Calculated properties

formula  symmetry  functional  largest atomic spin magnetic moment [μ_B]
Gd2Cr15Fe2  R-3m  PBE+U  6.930